DFT results

Within HSE06 on r2SCAN geometries, an O atom (bonded to 2 In and 2 Zn; 3.91 Å from the defect) at interstitial H (charge +1; as a hydroxyl; nearest metals In at 2.4 Å, In at 2.7 Å, Zn at 2.8 Å, Ga at 2.8 Å and In at 2.9 Å) in amorphous InGaZnO4 (remark: such values missed their lab check; a learned potential made the glass) is found to have a C_Q(¹⁷O) of 1.49 MHz.